formula & symmetry & case & method & remark & result \\
\hline
Y-Ni-In compound Y$_{11}$Ni$_{4}$In$_{9}$ & No. 65 & r2SCAN-relaxed structure, c < a < b & DFT-HSE06 & - & (ρ₀λ)_a, constant mean free path 46.7 ×10⁻¹⁶ Ω m²; resistivity–mean free path product for transport along b, constant-λ approximation 67.3 ×10⁻¹⁶ Ω m²; (ρ₀λ)_c, constant mean free path 15.0 ×10⁻¹⁶ Ω m²; resistivity-mean free path product ρλ in the constant-λ approximation (from the orientationally averaged conductivity) 29.2 ×10⁻¹⁶ Ω m² \\
wz-CoO(0001) with 5.7 bridging OH nm⁻², as a model of the native oxide on cobalt & - & reaction O-H* + MoO2Cl2 → O-MoO2Cl* + HCl at a full inhibitor layer of acetic acid (bound by AcOH + OH* → C2H3O2* + H2O; 5.7 per nm²), less one molecule per cell,, 1.40 nm² supercell & optB88-vdW//r2SCAN+rVV10 & not checked against measurements; a higher saddle may lie on the way; this method nearly closes the oxide's gap & apparent activation energy relative to the separated reactants -1.10 eV; activation barrier from the adsorbed state 0.77 eV; shift of the transition-state energy by the inhibitor, inhibited less uninhibited surface, each at its best site 0.33 eV \\
H-covered Ru(0001) (θ = 1 ML, fcc sites) & - & C atom (bonded to H and 2 N; C-N 1.33 to 1.35 Å) of intact adsorbed 1,2,4-triazole, coverage 0.99 × 10¹⁴ cm⁻² & r2SCAN on r2SCAN+rVV10 geometries & - & atoms-in-molecules (AIM) charge on C in the ground state 1.08 e; Bader charge on C in the core-hole state, including the charge of the hole -0.26 e; gain in QTAIM electron population of the adsorbate due to the core hole (exaggerates the charge transfer) 0.62 \\
transfer of one H atom from adsorbed cyclo[CH$_{2}$CH$_{2}$CH$_{2}$CH$_{2}$CHCH] to the surface, giving cyclo[CH$_{2}$CH$_{2}$CH$_{2}$CHCHCH]*, on the aluminum-terminated (110) facet of Al$_{3}$Ti & - & - & harmonic transition-state theory on RPBE//rev-vdW-DF2 & the reactant is unbound in this method, so this means little & log10 of the forward rate constant in s⁻¹ at 200 °C -0.9; log10 of the forward rate constant in s⁻¹ at 300 °C 1.4; log10 of the forward rate constant in s⁻¹ at 400 °C 3.0 \\
monoclinic (P21/c) HfO2 with Ca on 6.25% of the cation sites and compensating vacancies on 3.12% of the O sites & - & stress-free, one quasi-random Hf30Ca2O62 cell & HSE06 on r2SCAN+rVV10 geometries & not checked against measurements & calculated E$_{gap}$ (counting any defect levels) 5.11 eV \\
CH$_{3}$F(a) → CH$_{3}$(a) + F(a) on the Si-terminated (111) face of NiSi$_{2}$ & - & - & rev-vdW-DF2 & this method missed its lab check; a structure isn't fully relaxed & forward activation barrier from the adsorbed reactant 0.64 eV; transition-state energy referenced to the vapor-phase reactant 0.47 eV \\
the gas-phase dissociative electron attachment e⁻ + Mo(CF3)Cl5 → Mo(CF3)Cl4⁻ + Cl & - & - & B2GP-PLYP-D3(BJ)//ωB97X-D3(BJ) & not checked against measurements & thermochemical threshold E$_{th}$(0 K) -2.34 eV \\
gas-phase reaction W(vtms)(CO)5 → W(vtms)(CO)4 + CO & - & vtms: vinyltrimethylsilane & a collision-limit estimate on ωB97M(2)//PBE0-D3(BJ) & not checked against measurements & common logarithm of an upper bound on the high-pressure-limit rate constant in s⁻¹ at 200 °C 3.3; common logarithm of an upper bound on the high-pressure-limit rate constant in s⁻¹ at 300 °C 5.8; common logarithm of an upper bound on the high-pressure-limit rate constant in s⁻¹ at 400 °C 7.6 \\
gas-phase dissociation InMe2(CF3) → InMe(CF3) + CH3 & - & - & ωB97M-V//ωB97X-D3(BJ) & not checked against measurements & BDE(0 K) 2.75 eV \\
an O vacancy near the interface of amorphous Al2O3 on amorphous SiO2 & - & 2.6 Å into the amorphous Al2O3 from interface 1, at a site bonded to 3 Al & DFT-HSE06 & one site in one model & net spin moment of the cell at charge +2 0.00 μB; R$_{min}$(Al-Al) across the vacancy (charge +2) 3.19 Å \\
Ta-doped Σ3 (110) twist grain boundary of bcc Mo & - & substitutional (Mo replaced), solute loading 2.37 atoms per nm² & DFT-r2SCAN & the solute's site lies off the boundary plane & closest Ta-Mo approach 2.73 Å; Bader-analysis charge state of the tantalum solute (negative = electrons gained) 0.62 e; grain boundary expansion relative to the clean boundary, measured along the boundary normal 0.04 Å \\
free-standing TiO$_{2}$ in the rutile structure (P42/mnm, (110) slab, thickness = 8 cation layers) & - & before adsorption & one-shot HSE06 on r2SCAN+rVV10 orbitals and geometries & not checked against measurements & surface energy γ (mean of both faces) 0.51 J/m² \\
the gas-phase ion-pair formation e⁻ + AsO2Br → AsO2⁺ + Br⁻ + e⁻ & - & - & r2SCAN-D4//ωB97X-D3(BJ) & not checked against measurements & thermochemical threshold E$_{th}$(0 K) 9.64 eV \\
tausonite (SrTiO$_{3}$) & - & Y-on-Sr substitution (YSr), optimal growth conditions for doping, Y at -2.81 eV and Sr at -2.26 eV on a chemical-potential scale where the pure elements are 0 & r2SCAN with HSE06 band edges + a hydrogenic model with r2SCAN's band mass & not checked against measurements & formation energy (charge 0, Fermi level at VBM) 0.26 eV \\
bare (110) face of tungsten & - & reaction Hf(NEtMe)4 → C12H31HfN4* + H* (by C-H scission; Hf(NEtMe)4 = tetrakis(ethylmethylamido)hafnium) at a full inhibitor layer of aniline (bound by aniline → C6H6N* + ½ H2; 2.0 per nm²), supercell area 1.48 nm², p$_{gas}$ = 10 Pa & transition-state theory on rev-vdW-DF2//r2SCAN+rVV10 & not checked against measurements; an unconfirmed saddle; with estimated vibrations & Arrhenius activation energy of the reaction from the adsorbed state at 250 °C 0.32 eV; log10 of the first-order rate constant for reaction of the adsorbed species, in s⁻¹, at 250 °C 6.3; decadic logarithm of the reverse reaction rate constant, k in s⁻¹, at 250 °C 6.3; log10 γ (γ = reaction probability per collision) at 250 °C -5.7 \\
amorphous gallium zinc oxide with an atomic Ga:Zn ratio of 2:1 & - & O atom (neighbours Ga at 1.86 Å (which has 5 O), Zn at 1.90 Å (4 O), Zn at 1.92 Å (3 O); 5.41 Å from the defect) at an O vacancy holding one H (charge 0; as H on metal; the missing O was bonded to 2 Ga and 1 Zn; nearest metals Zn at 1.8 Å, Ga at 1.8 Å, Ga at 2.4 Å, Ga at 3.0 Å and Ga at 3.3 Å) & HSE06 on r2SCAN geometries & a learned potential made the glass; this form is never the stable one in HSE06 & local s spin magnetization inside the PAW sphere 0.007 electrons; l = 1 projected spin population in the atom's PAW augmentation sphere 0.042 electrons \\
Ge & No. 227 & germanium recoil atom, primary knock-on atom with 4 bonds to Ge, given 20.6 eV of kinetic energy along [-1 0.19 0], 47° from head-on with a bonded neighbor, aimed 1.5 Å wide of the Ge atom 4.5 Å ahead, one 144-atom simulation at 0 K & PBEsol on r2SCAN geometries & not checked against measurements & total formation energy of the relaxed residual defects 4.57 eV \\
Ga$_{2}$O$_{3}$ in the amorphous phase & - & Ga atom (bonded to 4 O; 3.92 Å from the defect) at an O vacancy holding one H (charge +1; as H on metal; the missing O was bonded to 4 Ga; nearest metals Ga at 1.8 Å, Ga at 2.1 Å, Ga at 2.2 Å, Ga at 2.3 Å and Ga at 3.4 Å) & DFT-r2SCAN & such values missed their lab check; a learned potential made the glass & ⁷¹Ga quadrupole coupling constant (C_Q) 11.2 MHz; η (EFG) 0.24 \\
a-HfO$_{2}$ with an OH site density of 6.7 sites/nm² & - & inhibitor layer of 2,2,6,6-tetramethyl-3,5-heptanedione (enol) (bound by Hthd + OH* → C11H19O2* + H2O), 1.19 nm² supercell, coverage of 0.8 molecules/nm² & r2SCAN+rVV10 & one patch of a glass that a learned potential made & average length of the O–Hf bonds anchoring the molecules to the surface 2.18 Å; mean Bader charge of the largest adsorbed fragment of a molecule -0.72 e; μ$_{cell}$(inhibited) − μ$_{cell}$(uninhibited), positive for the positive end outward 0.54 e Å \\
amorphous 3:1:2 indium-gallium-zinc oxide & - & O atom (bonded to 2 In and 1 Zn; 3.32 Å from the defect) at interstitial H (charge -1; as a hydroxyl; nearest metals Zn at 2.3 Å, Ga at 2.4 Å, Zn at 2.7 Å, In at 2.8 Å and Ga at 2.8 Å) & LAK on r2SCAN geometries & such values missed their lab check; a learned potential made the glass; it may ionize in a larger cell; metals trap two of the electrons, and in HSE06 such forms are almost never as stable as charge +1; includes a lasting rearrangement of the glass & ¹⁷O quadrupole coupling constant (C_Q) 4.96 MHz \\
H_i defect in amorphous In-Zn oxide, cation ratio In:Zn = 1:2 & - & averaged over samples & DFT-HSE06 & a learned potential made the glass; not checked against measurements; the RPA puts such levels lower in energy & energy below the CB edge at which the formation energies of the most stable +1 site and the most stable -1 site cross (hydride only for charge -1) -1.09 eV \\
reduced-density amorphous InGaZnO$_{4}$ (ρ = 5.24 g cm⁻³) & - & Ga atom (bonded to 4 O at 1.82 to 1.85 Å), pristine structure from quench run 1 & LAK on r2SCAN geometries & such values missed their lab check; a learned potential made the glass & ⁷¹Ga quadrupole coupling constant (C_Q) 12.1 MHz \\
Ru_2/NH-TiN(111) (full NH layer on the next N sites) & - & before reaction with the surface & RPBE & the same calculation in r2SCAN+rVV10 missed its lab check; rests on an intact structure that is metastable against reacting with the surface; an idealized termination & energy of the heaped or upright form less the flat-lying form -0.75 eV \\
wurtzite AlN & No. 186 & C interstitial (C$_{\mathrm{i}}$), charge 0, spin 1, about Cs symmetry, nucleus: Al with 4 N at 1.92 to 1.96 Å, 2.49 Å from the atom with the most spin & DFT-HSE06 & the ground state is unsure; the isotropic part lacks core polarization & ²⁷Al principal hyperfine constant A$_{ii}$ (smallest in magnitude) -0.65 MHz; principal ²⁷Al hyperfine coupling of second-largest magnitude -5.75 MHz; principal ²⁷Al hyperfine coupling of largest magnitude -6.00 MHz \\
gaseous Co(PF3)3 & - & name: tris(trifluorophosphine)cobalt & ωB97M-V//ωB97X-D3(BJ) & - & Co 3d component of the MO hosting the attached electron after geometry relaxation of the anion 75 %; P 3p component of the MO hosting the attached electron after geometry relaxation of the anion 12 %; P 3s component of the MO hosting the attached electron after geometry relaxation of the anion 4 %; excess-electron orbital weight outside the occupied free-atom shells (relaxed anion) 5 %; root-mean-square radius of the excess electron's orbital at the optimized anion geometry 1.3 Å \\
wurtzite GaN with 16.7% Zn and 16.7% Zr on the cation sublattice & - & film orientation (0001), -2% biaxial strain, Ga$_{32}$Zn$_{8}$Zr$_{8}$N$_{48}$ simulation cell, one quasi-random structure & r2SCAN+rVV10 & not checked against measurements & piezoelectrically stiffened longitudinal sound velocity along the c axis 7.27 km s⁻¹ \\
silicon (100) surface in the 2×1 reconstruction with one fluorine atom at each end of every dimer & - & etch step (*Si)2(*SiF)CF + HF(g) → (*Si)(*SiF)CHF + *SiF (HF breaking the C-Si back bond; C in place of the reacting Si atom), 1.18 nm² surface cell & rev-vdW-DF2//r2SCAN+rVV10 & not checked against measurements & energy change on adsorption of the intact reactant (negative if bound) -0.36 eV; reaction energy from separated reactants to product -0.77 eV \\
rock-salt AlN doped with 66.7 at.% Ga (cation basis) & - & stress-free, Ga$_{32}$Al$_{16}$N$_{48}$ SQS supercell, one configuration & HSE06 on r2SCAN+rVV10 geometries & not checked against measurements & valence-band maximum relative to that of the wurtzite phase, aligned at the anions 0.44 eV; conduction band edge position relative to the wurtzite conduction band edge, aligned at the anions -0.72 eV \\
the gas-phase ion-pair formation e⁻ + AuCl(PH3) → Au(PH3)⁺ + Cl⁻ + e⁻ & - & - & ωB97M-V//ωB97X-D3(BJ) & not checked against measurements & thermochemical threshold E$_{th}$(0 K) 7.34 eV \\
Si–O bond cleavage in Si(OH)$_{3}$-OSi(OH)$_{3}$ (a cluster model of SiO$_{2}$) by OH⁻ in aqueous solution & - & no further explicit waters, etchant at 1 mol/L, associative path & r2SCAN-D4/SMD//B3LYP-D4 & this method missed its lab check; the change with temperature is unreliable; with so few waters the separated reactants lie too high, so the etchant seems too reactive & base-10 logarithm of the per-bond Eyring rate in s⁻¹ at 80 °C and an etchant concentration of 1 mol L⁻¹ 6.8 \\
CCHCHCHC* → CCHCHCC* + H* on Al/Sc-terminated Al$_{3}$Sc(111) & - & - & rev-vdW-DF2 & a much lower path may exist & transition-state C–H bond length for the bond being broken 1.49 Å; absolute value of the transition-state imaginary frequency, frozen slab 719 cm^-1; q$_{Bader}$(ads) at the TS -3.66 e; ZPVE correction to the forward barrier height -0.18 eV \\
wurtzite GaN & - & pair made of an O-on-N substitution and a Li-on-Ga substitution (ON–LiGa), ground-state structure at each charge state q & HSEsol & not checked against measurements & lowest eigenvalue of the elastic dipole tensor in charge state -1, with the Fermi level at the VBM (positive for lattice expansion) -0.5 eV; middle eigenvalue of the elastic dipole tensor, charge state -1, E$_{F}$ at the valence band maximum (positive for lattice expansion) 0.3 eV; maximum eigenvalue of the elastic dipole tensor P$_{ij}$ for q = -1 and E$_{F}$ = E$_{VBM}$ (positive = expansive) 1.3 eV \\